DFT results

DD-PBE0 on HSE06 geometries predicts that La substituting for Hf paired with Lu substituting for Hf in monoclinic hafnium dioxide (#14) (charge -1, spin 1/2, about C1 symmetry, nucleus: Hf with 7 O at 2.01 to 2.32 Å, 2.07 Å from the atom with the most spin) (remark: this charge is never the stable one) has a net spin on the atom (in its Voronoi cell) of -0.014 electrons.